First-principles data

Q: What does ωB97X-D3(BJ) give for the gas-phase protolysis Pt(MeCp)(CH3)2Cl + HCl → Pt(MeCp)(CH3)Cl2 + CH4?
A: The length of the new platinum–chlorine bond in the first reaction product is 2.31 angstrom, the MBO of the newly formed Pt–Cl bond in product 1 is 0.82, the first product's Hirshfeld charge on platinum is 0.50 e, the H-C distance (new bond, second product) is 1.10 angstrom and the MBO of the newly formed H–C bond in product 2 is 1.00.